amorphous In-Ga-O with In:Ga = 1:2, Ga atom (with a share of the trapped electrons; neighbours O at 1.86, 2.02 and 2.02 Å; nearest metal In at 2.64 Å; 4.79 Å from the defect) at interstitial H (charge -1; as a hydroxyl; nearest metals Ga at 2.4 Å, Ga at 2.5 Å, Ga at 2.8 Å, In at 2.9 Å and In at 3.2 Å); HSE06 ΔSCF on r2SCAN geometries (remark: not checked against measurements; a learned potential made the glass; metals trap two of the electrons, and in HSE06 such forms are almost never as stable as charge +1; includes a lasting rearrangement of the glass; without the cell's charged background, about 0.2 eV higher per unit of positive charge); gallium 2p core-level binding energy minus its mean value in the film without defects -0.14 eV
amorphous In-Ga-O with In:Ga = 1:5, Ga atom (neighbours O at 1.90, 1.91 and 1.93 Å; H at 1.54 Å; nearest metal Ga at 2.86 Å; 1.54 Å from the defect) at interstitial H (charge -1; as H on metal; nearest metals Ga at 1.5 Å, Ga at 3.0 Å, Ga at 3.0 Å, Ga at 3.2 Å and Ga at 3.3 Å); HSE06 ΔSCF on r2SCAN geometries (remark: not checked against measurements; a learned potential made the glass; usually not the lowest form at this charge; without the cell's charged background, about 0.2 eV higher per unit of positive charge); gallium 2p core-level binding energy minus its mean value in the film without defects -0.21 eV
amorphous Ga2O3, Ga atom (neighbours O at 1.86, 1.96, 1.98 and 2.14 Å; H at 1.62 Å; nearest metal Ga at 3.07 Å; 1.62 Å from the defect) at interstitial H (charge -1; as H on metal; nearest metals Ga at 1.6 Å, Ga at 1.9 Å, Ga at 2.9 Å, Ga at 3.0 Å and Ga at 3.4 Å); HSE06 ΔSCF on r2SCAN geometries (remark: not checked against measurements; a learned potential made the glass; usually not the lowest form at this charge; includes a lasting rearrangement of the glass; without the cell's charged background, about 0.2 eV higher per unit of positive charge); gallium 2p core-level binding energy minus its mean value in the film without defects -0.37 eV
Al0.25Ga0.75N grown pseudomorphically on GaN(0001), Ga atom (bonded to 3 N at 1.93 to 1.94 Å; 2.0 Å from the defect's centre; 1.6 Å into the Al0.25Ga0.75N from the interface at the Ga face (0001) of GaN) at an N vacancy (charge +1; 1.0 Å into the Al0.25Ga0.75N from the interface at the Ga face (0001) of GaN) in a stack; HSE06 ΔSCF (remark: atoms' shifts narrowly missed their lab check; one small model of the interface; the alloy is an ordered stand-in); Ga 2p core-level shift relative to the same atom in the defect-free structure 0.63 eV
amorphous In-Ga-O with In:Ga = 2:1, Ga atom (neighbours O at 1.89, 1.89, 1.94, 2.04 and 2.04 Å; nearest metal Ga at 3.08 Å; 3.77 Å from the defect) at interstitial H (charge +1; as a hydroxyl; nearest metals In at 2.6 Å, In at 2.8 Å, In at 2.8 Å, Ga at 3.3 Å and In at 3.6 Å); LAK ΔSCF on r2SCAN geometries (remark: not checked against measurements; a learned potential made the glass; without the cell's charged background, about 0.2 eV higher per unit of positive charge); gallium 2p core-level binding energy minus its mean value in the film without defects 0.14 eV
amorphous Ga-Zn-O with Ga:Zn = 5:1, Ga atom (neighbours O at 1.81, 1.82, 1.83 and 1.89 Å; nearest metal Ga at 3.14 Å; 2.42 Å from the defect) at interstitial H (charge +1; as a hydroxyl; nearest metals Ga at 2.4 Å, Ga at 2.4 Å, Ga at 2.8 Å, Ga at 3.0 Å and Ga at 3.1 Å); LAK ΔSCF on r2SCAN geometries (remark: not checked against measurements; a learned potential made the glass; without the cell's charged background, about 0.2 eV higher per unit of positive charge); gallium 2p core-level binding energy minus its mean value in the film without defects 0.20 eV
Al2O3 on (0001)-oriented GaN, Ga atom (bonded to 2 O at 1.87 to 2.07 Å and 2 N at 1.96 to 1.97 Å; 2.6 Å from the defect's centre; 0.5 Å into the GaN from the interface at the Ga face (0001) of GaN) at an N vacancy with added 2 F (charge +1; 1.1 Å into the GaN from the interface at the Ga face (0001) of GaN) in a stack; HSE06 ΔSCF (remark: atoms' shifts narrowly missed their lab check; one small model of the interface; the glass has partly ordered; includes a wider rearrangement of the stack); Ga 2p core-level shift relative to the same atom in the defect-free structure 0.78 eV
SiO2 on polar GaN surfaces, Ga atom (bonded to 2 N at 1.95 to 1.99 Å and 1 O at 2.22 Å; bonded to the added O; 0.6 Å into the GaN from the interface at the Ga face (0001) of GaN) at an N vacancy with added O (charge 0; spin moment 1 μB; 1.4 Å into the GaN from the interface at the Ga face (0001) of GaN) in a stack; HSE06 ΔSCF (remark: atoms' shifts narrowly missed their lab check; one small model of the interface; the mean of any spin-split line); Ga 2p CLS vs. the mean BE in the defect-free GaN interior 0.35 eV
amorphous In-Ga-Zn oxide (In:Ga:Zn = 1:4:1), Ga atom (neighbours O at 1.81, 1.82, 1.86 and 1.89 Å; nearest metal Zn at 2.92 Å; 2.44 Å from the defect) at interstitial H (charge +1; as a hydroxyl; nearest metals Ga at 2.4 Å, In at 2.7 Å, Ga at 3.0 Å, Zn at 3.1 Å and Ga at 3.4 Å); r2SCAN ΔSCF (remark: not checked against measurements; a learned potential made the glass; without the cell's charged background, about 0.2 eV higher per unit of positive charge); gallium 2p core-level binding energy minus its mean value in the film without defects 0.09 eV
amorphous Al2O3 on amorphous InGaZnO4, Ga atom (bonded to 4 O at 1.77 to 1.94 Å; 2.7 Å from the defect's centre; 0.5 Å into the amorphous InGaZnO4 from the interface) at an O vacancy (charge +2; 0.2 Å into the amorphous InGaZnO4 from the interface) in a stack; HSE06 ΔSCF (remark: atoms' shifts narrowly missed their lab check; one small model of the interface; includes a wider rearrangement of the stack; not converged with the cell's size); Ga 2p chemical shift from the average binding energy in the bulk-like region of the amorphous InGaZnO4 in the absence of the defect 0.75 eV
4H-carborundum [No. 186], Ga_Si–O_C pair, 4H polytype, charge +1, on the Si site with 4 C at 1.89 to 1.90 Å and the C site with 4 Si at 1.88 to 1.90 Å, atom: Ga with 3 C at 1.94 Å and 1 O at 2.30 Å, part of the defect; HSE06 ΔSCF on r2SCAN geometries (remark: such values missed their lab check, which had only other elements); Ga 2p XPS chemical shift vs. Ga on the Si site (q = -1) 1.75 eV
amorphous indium gallium zinc oxide with an atomic ratio of In:Ga:Zn = 3:1:1, Ga atom (neighbours O at 1.82, 1.84, 1.84 and 1.88 Å; nearest metal Ga at 3.08 Å), sample 6, generated by quenching, no defect introduced; LAK ΔSCF on r2SCAN geometries (remark: not checked against measurements; a learned potential made the glass); gallium 2p core-level binding energy minus its mean value in the film without defects -0.24 eV
amorphous InGaZnO4 of low density (5.53 g/cm³), Ga atom (neighbours O at 1.80, 1.82 and 1.86 Å; H at 1.69 Å; nearest metal Ga at 3.15 Å; 1.69 Å from the defect) at an O vacancy with one H 3.2 Å away (charge -1; as H on metal; the missing O was bonded to 3 In and 1 Ga; the metals nearest to the vacant site are Zn at 1.4 Å, In at 1.8 Å, In at 2.3 Å, Ga at 3.0 Å and Ga at 3.5 Å); LAK ΔSCF on r2SCAN geometries (remark: not checked against measurements; a learned potential made the glass; metals trap two of the electrons, and in HSE06 such forms are almost never as stable as charge +1; includes a lasting rearrangement of the glass; without the cell's charged background, about 0.2 eV higher per unit of positive charge); gallium 2p core-level binding energy minus its mean value in the film without defects 0.05 eV
amorphous In-Ga-Zn oxide (In:Ga:Zn = 1:2:1), Ga atom (with a share of the trapped electrons; neighbours O at 1.85, 1.88 and 1.89 Å; nearest metal Ga at 2.47 Å; 1.59 Å from the defect) at an O vacancy (charge 0; the missing O was bonded to 1 In and 2 Ga; nearest metals Ga at 1.6 Å, Ga at 1.6 Å, In at 2.9 Å, Ga at 3.1 Å and Zn at 3.1 Å); LAK ΔSCF on r2SCAN geometries (remark: not checked against measurements; a learned potential made the glass); gallium 2p core-level binding energy minus its mean value in the film without defects -0.70 eV
amorphous Ga-Zn-O with Ga:Zn = 2:1, Ga atom (with a share of the trapped electrons; neighbours O at 1.86, 1.94 and 1.95 Å; nearest metal Ga at 2.53 Å; 1.42 Å from the defect) at an O vacancy with one H 2.6 Å away (charge -1; as H on metal; the missing O was bonded to 3 Ga; the metals nearest to the vacant site are Ga at 1.4 Å, Ga at 1.6 Å, Ga at 2.2 Å, Ga at 3.4 Å and Zn at 3.4 Å); LAK ΔSCF on r2SCAN geometries (remark: not checked against measurements; a learned potential made the glass; metals trap two of the electrons; without the cell's charged background, about 0.2 eV higher per unit of positive charge); gallium 2p core-level binding energy minus its mean value in the film without defects -0.49 eV
CuAu-type InGaAs2, point defect Pd_Ga, In and Ga in alternate (001) planes (the real alloy is mostly random), charge -1, atom: Ga with 4 As at 2.42 to 2.49 Å, 4.3 Å from the defect; r2SCAN ΔSCF (remark: such values missed their lab check, which had only other elements; one k-point can split like atoms by about 0.3 eV); Ga 2p core-level shift relative to the perfect crystal -0.40 eV; initial-state Ga 2p binding-energy shift with respect to the pristine crystal -0.35 eV; final-state contribution to the Ga 2p core-level shift relative to the perfect crystal -0.05 eV
amorphous Ga-Zn oxide (Ga:Zn = 1:1), Ga atom (neighbours O at 1.80, 1.87 and 1.94 Å; H at 1.61 Å; nearest metal Ga at 3.19 Å; 1.61 Å from the defect) at an O vacancy holding two H (charge +2; as one H on metal and a hydroxyl; the missing O was bonded to 2 Ga and 1 Zn; nearest metals Ga at 1.8 Å, Zn at 2.2 Å, Ga at 2.9 Å, Zn at 3.1 Å and Ga at 3.2 Å); r2SCAN ΔSCF (remark: not checked against measurements; a learned potential made the glass; without the cell's charged background, about 0.2 eV higher per unit of positive charge); gallium 2p core-level binding energy minus its mean value in the film without defects 0.48 eV
amorphous indium gallium zinc oxide with an atomic ratio of In:Ga:Zn = 3:2:1, Ga atom (neighbours O at 1.85, 1.85, 1.86 and 1.89 Å; nearest metal Ga at 3.21 Å; 2.63 Å from the defect) at interstitial H (charge +1; as a hydroxyl; nearest metals Zn at 2.4 Å, In at 2.5 Å, Zn at 2.5 Å, Ga at 2.6 Å and Zn at 2.7 Å); LAK ΔSCF on r2SCAN geometries (remark: not checked against measurements; a learned potential made the glass; without the cell's charged background, about 0.2 eV higher per unit of positive charge); gallium 2p core-level binding energy minus its mean value in the film without defects 0.25 eV
amorphous indium gallium zinc oxide with an atomic ratio of In:Ga:Zn = 2:1:2, metal atom (of those within 4 Å) whose 1s level changes most at an O vacancy (charge +2); HSE06 ΔSCF on r2SCAN geometries (remark: not checked against measurements; a learned potential made the glass; without the cell's charged background, about 0.2 eV higher per unit of positive charge; some sites include a lasting rearrangement of the glass); Ga 2p core-level shift (CLS) averaged over 4 Ga sites and referenced to the mean Ga binding energy in the defect-free film 0.50 eV; Ga 2p XPS binding-energy shift from the element's average in the defect-free film (lowest of 4 sites occupied by Ga) 0.27 eV; Ga 2p chemical shift with respect to the average Ga 2p binding energy in the defect-free film, highest of 4 sites where that atom is gallium 0.74 eV; In 3d core-level shift (CLS) averaged over 15 In sites and referenced to the mean In binding energy in the defect-free film 0.60 eV; In 3d XPS binding-energy shift from the element's average in the defect-free film (lowest of 15 sites occupied by In) 0.20 eV; In 3d chemical shift with respect to the average In 3d binding energy in the defect-free film, highest of 15 sites where that atom is indium 1.14 eV
amorphous indium gallium zinc oxide with an atomic ratio of In:Ga:Zn = 2:3:1, Ga atom (with a share of the trapped electrons; neighbours O at 1.87, 1.87 and 1.88 Å; nearest metal In at 2.66 Å; 1.64 Å from the defect) at an O vacancy (charge 0; the missing O was bonded to 2 In and 2 Ga; nearest metals Ga at 1.6 Å, In at 1.8 Å, In at 2.5 Å, Ga at 2.8 Å and Zn at 2.9 Å); r2SCAN ΔSCF (remark: not checked against measurements; a learned potential made the glass); gallium 2p core-level binding energy minus its mean value in the film without defects -0.22 eV
amorphous In-Ga-Zn oxide (In:Ga:Zn = 1:3:2), nearest metal to an H on metal at interstitial H (charge -1); HSE06 ΔSCF on r2SCAN geometries (remark: not checked against measurements; a learned potential made the glass; without the cell's charged background, about 0.2 eV higher per unit of positive charge; some sites include a lasting rearrangement of the glass; most sites probably have a lower form); Ga 2p core-level shift (CLS) averaged over 12 Ga sites and referenced to the mean Ga binding energy in the defect-free film -0.30 eV; Ga 2p XPS binding-energy shift from the element's average in the defect-free film (lowest of 12 sites occupied by Ga) -0.78 eV; Ga 2p chemical shift with respect to the average Ga 2p binding energy in the defect-free film, highest of 12 sites where that atom is gallium 0.07 eV; Ga 2p core-level binding energy shift relative to the Ga average in the defect-free film, averaged over the 5 sites bonded to 3 O and 1 H -0.30 eV; Ga 2p core-level binding energy shift relative to the Ga average in the defect-free film, averaged over the 6 sites bonded to 4 O and 1 H -0.30 eV; In 3d core-level shift (CLS) averaged over 5 In sites and referenced to the mean In binding energy in the defect-free film -0.12 eV
amorphous Al2O3 on amorphous InGa3Zn2O8, Ga atom (bonded to 4 O at 1.80 to 1.87 Å; 2.0 Å from the defect's centre; 5.2 Å into the amorphous InGa3Zn2O8 from the interface) at an O vacancy (charge +2; 6.5 Å into the amorphous InGa3Zn2O8 from the interface) in a stack; r2SCAN ΔSCF on HSE06 geometries (remark: atoms' shifts narrowly missed their lab check; one small model of the interface; includes a wider rearrangement of the stack; atoms move off their sites); Ga 2p chemical shift from the average binding energy in the bulk-like region of the amorphous InGa3Zn2O8 in the absence of the defect 0.91 eV
amorphous In-Ga oxide (In:Ga = 3:1), metal atom (of those within 4 Å) whose 1s level changes most at an O vacancy (charge +2); LAK ΔSCF on r2SCAN geometries (remark: not checked against measurements; a learned potential made the glass; without the cell's charged background, about 0.2 eV higher per unit of positive charge; some sites aren't minima in HSE06; some sites include a lasting rearrangement of the glass); Ga 2p core-level shift (CLS) averaged over 8 Ga sites and referenced to the mean Ga binding energy in the defect-free film 0.16 eV; Ga 2p XPS binding-energy shift from the element's average in the defect-free film (lowest of 8 sites occupied by Ga) -0.64 eV; Ga 2p chemical shift with respect to the average Ga 2p binding energy in the defect-free film, highest of 8 sites where that atom is gallium 0.58 eV; mean shift in Ga 2p core-electron binding energy (ΔCEBE) across the 5 sites whose first coordination shell is 4 O, measured from the Ga average in the defect-free film 0.17 eV; mean shift in Ga 2p core-electron binding energy (ΔCEBE) across the 3 sites whose first coordination shell is 5 O, measured from the Ga average in the defect-free film 0.14 eV; In 3d core-level shift (CLS) averaged over 27 In sites and referenced to the mean In binding energy in the defect-free film 0.39 eV
monoclinic zirconium oxide, Cl_O–Ga_Zr pair, charge 0, on the O site with 3 Zr at 2.05 to 2.16 Å, atom: Ga with 5 O at 1.89 to 2.10 Å and 1 Cl at 2.31 Å, part of the defect; r2SCAN ΔSCF (remark: such values missed their lab check, which had only other elements); Ga 2p XPS chemical shift vs. Ga on the Zr site (q = -1) 0.24 eV; initial-state Ga 2p binding-energy shift with respect to the Ga_Zr defect with charge -1 0.31 eV; Ga 2p XPS shift due to final-state effects (referenced to gallium substituting for zirconium in the -1 charge state) -0.07 eV
Al2O3 on (0001)-oriented Al0.25Ga0.75N, Ga atom (bonded to 3 N at 1.94 to 1.97 Å and 1 S at 2.27 Å; bonded to the added S; 1.5 Å into the Al0.25Ga0.75N from the interface at the N face (000-1) of Al0.25Ga0.75N) at an N dangling bond (backed by three Ga) with S in place of the N (charge 0; 0.5 Å into the Al0.25Ga0.75N from the interface at the N face (000-1) of Al0.25Ga0.75N) in a stack; PBEsol ΔSCF on HSE06 geometries (remark: atoms' shifts narrowly missed their lab check; one small model of the interface; the glass has partly ordered); Ga 2p CLS vs. the mean BE in the defect-free Al0.25Ga0.75N interior 0.29 eV; Ga 2p binding energy shift due to initial-state effects, relative to the line averaged over the Al0.25Ga0.75N interior before the defect is introduced 0.37 eV; ΔEB(Ga 2p), final-state component, referred to the average line inside the Al0.25Ga0.75N in the defect-free structure -0.08 eV
amorphous indium gallium zinc oxide with an atomic ratio of In:Ga:Zn = 1:3:6, Ga atom (neighbours O at 1.82, 1.83 and 1.90 Å; H at 1.70 Å; nearest metal Zn at 3.08 Å; 1.7 Å from the defect) at an O vacancy holding one H (charge +1; as H on metal; the missing O was bonded to 1 Ga and 2 Zn; nearest metals Zn at 1.8 Å, Ga at 1.8 Å, Ga at 2.8 Å, Zn at 2.9 Å and Zn at 3.4 Å); LAK ΔSCF on r2SCAN geometries (remark: not checked against measurements; a learned potential made the glass; without the cell's charged background, about 0.2 eV higher per unit of positive charge); gallium 2p core-level binding energy minus its mean value in the film without defects -0.16 eV
amorphous indium gallium zinc oxide with an atomic ratio of In:Ga:Zn = 4:1:1, Ga atom (with a share of the trapped electrons; neighbours O at 1.94, 1.95, 1.97 and 2.19 Å; nearest metal In at 2.81 Å; 1.69 Å from the defect) at an O vacancy with one H 2.6 Å away (charge -1; as H on metal; the missing O was bonded to 3 In and 1 Zn; the metals nearest to the vacant site are Ga at 1.7 Å, In at 1.7 Å, In at 2.5 Å, In at 2.9 Å and Zn at 3.2 Å); r2SCAN ΔSCF (remark: not checked against measurements; a learned potential made the glass; metals trap two of the electrons, and in HSE06 such forms are almost never as stable as charge +1; without the cell's charged background, about 0.2 eV higher per unit of positive charge); gallium 2p core-level binding energy minus its mean value in the film without defects -0.42 eV
amorphous Ga-Zn-O with Ga:Zn = 1:5, Ga atom (with a share of the trapped electrons; neighbours O at 1.88, 1.88 and 1.99 Å; nearest metal Zn at 2.50 Å; 2.54 Å from the defect) at interstitial H (charge -1; as a hydroxyl; nearest metals Zn at 2.3 Å, Zn at 2.4 Å, Zn at 2.5 Å, Ga at 2.5 Å and Zn at 2.7 Å); r2SCAN ΔSCF (remark: not checked against measurements; a learned potential made the glass; metals trap two of the electrons, and in HSE06 such forms are almost never as stable as charge +1; includes a lasting rearrangement of the glass; without the cell's charged background, about 0.2 eV higher per unit of positive charge); gallium 2p core-level binding energy minus its mean value in the film without defects -0.20 eV
zinc-blende GaP [F-43m], vacancy of Ga next to a vacancy of P, charge -2, atom: Ga with 3 P at 2.41 to 2.49 Å and 1 Ga at 2.96 Å, 2.0 Å from the defect; HSE06 ΔSCF on r2SCAN geometries (remark: such values missed their lab check, which had only other elements; one k-point can split like atoms by about 0.3 eV); Ga 2p core-level shift relative to the perfect crystal -0.62 eV
zinc blende gallium monoarsenide [No. 216], Ga_As–N_As pair, charge -2, atom: Ga with 4 Ga at 2.36 to 2.40 Å, part of the defect; r2SCAN ΔSCF (remark: such values missed their lab check, which had only other elements; one k-point can split like atoms by about 0.3 eV); Ga 2p core-level shift relative to the perfect crystal -2.18 eV; initial-state Ga 2p binding-energy shift with respect to the pristine crystal -1.78 eV; final-state contribution to the Ga 2p core-level shift relative to the perfect crystal -0.40 eV
wurtzite gallium mononitride [No. 186], Ca_Ga–Ga_i pair, charge 0, atom: Ga with 3 N at 1.90 to 2.17 Å and 5 Ga at 2.21 to 2.68 Å, part of the defect; PBEsol ΔSCF on r2SCAN geometries (remark: such values missed their lab check, which had only other elements); Ga 2p core-level shift relative to the perfect crystal 0.00 eV
diamond cubic elemental silicon [No. 227], Au_Si–Ga_Si pair, charge -2, atom: Ga with 3 Si at 2.38 to 2.39 Å and 1 Au at 2.61 Å, part of the defect; HSE06 ΔSCF on r2SCAN geometries (remark: such values missed their lab check, which had only other elements; one k-point can split like atoms by about 0.3 eV); Ga 2p XPS chemical shift vs. Ga on the Si site (q = -1) 0.35 eV